Compound, Space group, Theory, Result
C10H18FNO3, P21, r2SCAN+rVV10, electron density of states mass 1.3 m_e; effective density of conduction states at 300 K 3.7e+19 per cm³; distance to the next conduction band 0.38 eV; hole mass 11 m_e; hole density of states mass 8.4 m_e; effective density of valence states at 300 K 6.2e+20 per cm³
NpPdCaO6, P-31c, r2SCAN, electron density of states mass 13 m_e; effective density of conduction states at 300 K 1.2e+21 per cm³; distance to the next conduction band of its spin 0.00 eV; distance to the conduction bottom of the other spin 0.02 eV; hole density of states mass 32 m_e; effective density of valence states at 300 K 4.5e+21 per cm³
Mg3InGaO6, R3m, r2SCAN, electron density of states mass 0.32 m_e; effective density of conduction states at 300 K 4.6e+18 per cm³; distance to the next conduction band 1.11 eV; hole mass 2.4 m_e; hole density of states mass 13 m_e; effective density of valence states at 300 K 1.2e+21 per cm³
NiCaO3, P63/mmc, r2SCAN+U, electron density of states mass 4.7 m_e; effective density of conduction states at 300 K 2.5e+20 per cm³; distance to the next conduction band 0.00 eV; hole mass 1.5 m_e; hole density of states mass 1.6 m_e; effective density of valence states at 300 K 5.2e+19 per cm³
ZnS2O6Cl2, P-3, r2SCAN+rVV10, electron density of states mass 1.2 m_e; effective density of conduction states at 300 K 3.5e+19 per cm³; distance to the next conduction band 0.69 eV; hole mass 4.0 m_e; hole density of states mass 13 m_e; effective density of valence states at 300 K 1.1e+21 per cm³
LiPaN2, I41/amd, r2SCAN, electron density of states mass 16 m_e; effective density of conduction states at 300 K 1.5e+21 per cm³; distance to the next conduction band 0.05 eV; hole mass 0.77 m_e; hole density of states mass 1.5 m_e; effective density of valence states at 300 K 4.8e+19 per cm³
Ir3CoNa4S8, R-3m, r2SCAN, electron density of states mass 1.7 m_e; effective density of conduction states at 300 K 5.8e+19 per cm³; distance to the next conduction band 0.51 eV; hole mass 1.5 m_e; hole density of states mass 5.1 m_e; effective density of valence states at 300 K 2.9e+20 per cm³
Ho3CuSiS7, P63, r2SCAN, electron density of states mass 1.2 m_e; effective density of conduction states at 300 K 3.4e+19 per cm³; distance to the next conduction band 0.54 eV; hole mass 1.4 m_e; hole density of states mass 2.3 m_e; effective density of valence states at 300 K 8.6e+19 per cm³
AlBiS3, P21/c, r2SCAN+rVV10, electron density of states mass 2.6 m_e; effective density of conduction states at 300 K 1.1e+20 per cm³; distance to the next conduction band 0.00 eV; hole mass 1.1 m_e; hole density of states mass 1.2 m_e; effective density of valence states at 300 K 3.4e+19 per cm³
HgFeBr4, P-42c, r2SCAN+U+rVV10, electron density of states mass 0.35 m_e; effective density of conduction states at 300 K 5.3e+18 per cm³; distance to the next conduction band of its spin 0.87 eV; hole mass 2.0 m_e; hole density of states mass 2.6 m_e; effective density of valence states at 300 K 1.1e+20 per cm³
C16H12N2NiO8S4, P-1, r2SCAN+rVV10, electron density of states mass 9.1 m_e; effective density of conduction states at 300 K 6.9e+20 per cm³; distance to the next conduction band 0.09 eV; hole mass 30 m_e; hole density of states mass 15 m_e; effective density of valence states at 300 K 1.5e+21 per cm³
PaCuLiS3, P21/m, r2SCAN, electron density of states mass 19 m_e; effective density of conduction states at 300 K 2.1e+21 per cm³; distance to the next conduction band of its spin 0.00 eV; hole mass 2.0 m_e; hole density of states mass 4.0 m_e; effective density of valence states at 300 K 2e+20 per cm³
Cs2BeSiS4, Fddd, r2SCAN+rVV10, electron density of states mass 1.6 m_e; effective density of conduction states at 300 K 5.3e+19 per cm³; distance to the next conduction band 0.00 eV; hole mass 1.9 m_e; hole density of states mass 3.5 m_e; effective density of valence states at 300 K 1.6e+20 per cm³
CuK3F6, P21/c, r2SCAN, electron density of states mass 34 m_e; effective density of conduction states at 300 K 4.9e+21 per cm³; distance to the next conduction band of its spin 0.00 eV; hole density of states mass 39 m_e; effective density of valence states at 300 K 6.2e+21 per cm³; distance to the next valence band of its spin 0.00 eV
V3PbCs2F12, C2/m, r2SCAN+U, electron density of states mass 6.2 m_e; effective density of conduction states at 300 K 3.8e+20 per cm³; distance to the next conduction band of its spin 0.00 eV; distance to the conduction bottom of the other spin 1.79 eV; hole mass 7.4 m_e; hole density of states mass 5.1 m_e
Rb2Bi2O5, P1, r2SCAN, electron density of states mass 2.0 m_e; effective density of conduction states at 300 K 7.3e+19 per cm³; distance to the next conduction band 1.78 eV; hole mass 11 m_e; hole density of states mass 17 m_e; effective density of valence states at 300 K 1.7e+21 per cm³
V2Mg2O7, P-1, r2SCAN, electron density of states mass 10 m_e; effective density of conduction states at 300 K 8.5e+20 per cm³; distance to the next conduction band 0.01 eV; hole mass 8.0 m_e; hole density of states mass 7.6 m_e; effective density of valence states at 300 K 5.3e+20 per cm³
FeKS2, C2/c, r2SCAN, electron density of states mass 5.9 m_e; effective density of conduction states at 300 K 3.6e+20 per cm³; distance to the next conduction band of its spin 0.04 eV; hole mass 1.4 m_e; hole density of states mass 2.3 m_e; effective density of valence states at 300 K 8.7e+19 per cm³
Na2KSbF6, R3, r2SCAN, electron density of states mass 1.1 m_e; effective density of conduction states at 300 K 3e+19 per cm³; distance to the next conduction band 1.04 eV; hole mass 7.9 m_e; hole density of states mass 20 m_e; effective density of valence states at 300 K 2.2e+21 per cm³
Li2MnSnS4, Pc, r2SCAN, electron density of states mass 2.1 m_e; effective density of conduction states at 300 K 7.5e+19 per cm³; distance to the next conduction band of its spin 0.07 eV; hole mass 4.9 m_e; hole density of states mass 3.5 m_e; effective density of valence states at 300 K 1.7e+20 per cm³
MgF2, I41/amd, r2SCAN, electron density of states mass 0.56 m_e; effective density of conduction states at 300 K 1.1e+19 per cm³; hole mass 5.4 m_e; hole density of states mass 15 m_e; effective density of valence states at 300 K 1.4e+21 per cm³; distance to the next valence band 0.00 eV
Na2BaAs4, C2/c, r2SCAN+rVV10, electron density of states mass 0.98 m_e; effective density of conduction states at 300 K 2.4e+19 per cm³; distance to the next conduction band 0.33 eV; hole mass 0.39 m_e; hole density of states mass 0.76 m_e; effective density of valence states at 300 K 1.7e+19 per cm³
BaGe2F6, C2/c, r2SCAN, electron density of states mass 3.6 m_e; effective density of conduction states at 300 K 1.7e+20 per cm³; distance to the next conduction band 0.30 eV; hole mass 3.5 m_e; hole density of states mass 4.1 m_e; effective density of valence states at 300 K 2.1e+20 per cm³
TiGdO3Cl, C2/m, r2SCAN, electron density of states mass 9.6 m_e; effective density of conduction states at 300 K 7.5e+20 per cm³; distance to the next conduction band of its spin 0.17 eV; hole mass 4.7 m_e; hole density of states mass 8.0 m_e; effective density of valence states at 300 K 5.7e+20 per cm³